First-principles data

Formula; System; Theory; Remark; Core-level In 3d binding-energy shift (relative to its element's mean in the defect-free film) [eV]
low-density amorphous InGaZnO4 (5.53 g/cm³); "In atom (with a share of the trapped electrons; neighbours O at 2.09, 2.23, 2.38 and 2.40 Å; nearest metal Zn at 2.65 Å; 1.89 Å from the defect) at an O vacancy (charge 0; the missing O was bonded to 1 In, 1 Ga and 2 Zn; nearest metals In at 1.9 Å, Zn at 2.0 Å, Zn at 2.2 Å, Ga at 2.3 Å and Zn at 3.6 Å)"; HSE06 ΔSCF on r2SCAN geometries; "not checked against measurements; a learned potential made the glass"; -0.69